First-principles data

rhombohedral yttrium carbodiimide (Y2(CN2)3) in R-3c, (01-12) surface plane
functional: DFT (r2SCAN)
ionization potential: 6.18 eV

(001) monoclinic Bi2Sb2TeSe5 surface in P2_1/m
functional: r2SCAN+rVV10
ionization potential: 5.73 eV

(10-1) monoclinic CoNiNa2O4 surface in C2/c
functional: DFT (r2SCAN)
ionization potential: 4.18 eV

(121) tetragonal ReSr2O4 surface in I4/m
functional: DFT (r2SCAN)
ionization potential: 3.88 eV

Zn2AuInO4 in P63/mmc, (11-20) surface
functional: DFT (r2SCAN)
ionization potential: 5.10 eV

mackinawite (FeS) in P4/nmm, (001) surface
functional: DFT (r2SCAN)
ionization potential: 5.22 eV

(101) tetragonal BaB2C2 surface in I4/mcm
functional: DFT (r2SCAN)
ionization potential: 3.10 eV

(010) triclinic V3KTe3 surface in P-1
functional: r2SCAN+rVV10
ionization potential: 4.10 eV

CuNi4O5 in I4/m, (310) surface
functional: r2SCAN+U
ionization potential: 4.55 eV

(111) cubic Li8O13S3 surface in Fm-3c
functional: DFT (r2SCAN)
ionization potential: 6.06 eV

(0001) rhombohedral Fe6Ca5O14 surface in R-3
functional: DFT (r2SCAN)
ionization potential: 2.38 eV

monoclinic lithium metasilicate (Li2SiO3) in C2/m, (10-1) surface plane
functional: DFT (r2SCAN)
ionization potential: 6.10 eV

(10-10) wurtzite silver bromide surface
functional: DFT (r2SCAN)
ionization potential: 6.49 eV
experimental value: AgBr (Fm-3m): ionisation energy 6 eV (photoemission threshold)

Tl2SeS in P4/mbm, (110) surface
functional: r2SCAN+rVV10
ionization potential: 4.76 eV

(110) enargite-type copper selenophosphate surface
functional: DFT (r2SCAN)
ionization potential: 4.82 eV

(001) orthorhombic NiCs2As2 surface in Pmma, without spin polarization
functional: DFT (r2SCAN)
ionization potential: 1.36 eV

CaCu2O2 in I41/amd, (100) surface
functional: DFT (r2SCAN)
ionization potential: 3.97 eV

ZrO2 in Cmcm, (110) surface
functional: DFT (r2SCAN)
ionization potential: 8.36 eV

(011) orthorhombic AgSbTeO6 surface in Imma
functional: DFT (r2SCAN)
ionization potential: 5.63 eV

LiMnO2 in I-42d, (101) surface
functional: DFT (r2SCAN)
ionization potential: 3.42 eV

(001) monoclinic ZrP2O5F4 surface in P2_1/m
functional: r2SCAN+rVV10
ionization potential: 8.29 eV

Cu4SiTe4 in P2221, (110) surface
functional: DFT (r2SCAN)
ionization potential: 4.89 eV

BaSiF6 in R-3m, (11-20) surface
functional: DFT (r2SCAN)
ionization potential: 9.11 eV

(10-1) monoclinic VGa3O7 surface in C2
functional: DFT (r2SCAN)
ionization potential: 8.23 eV